compound  case  theory  remark  total electron-impact ionization cross section at 12 eV [Å²]  total electron-impact ionization cross section at 15 eV [Å²]  total electron-impact ionization cross section at 20 eV [Å²]  total electron-impact ionization cross section at 30 eV [Å²]  total electron-impact ionization cross section at 50 eV [Å²]  total electron-impact ionization cross section at 70 eV [Å²]
gaseous GaCl3(SMe2)  name: trichloro(dimethyl sulfide)gallium  binary-encounter-Bethe (BEB) theory on G0W0 levels//ωB97X-D3(BJ)  not checked against measurements  0.472  3.27  8.58  15.8  21.4  22.4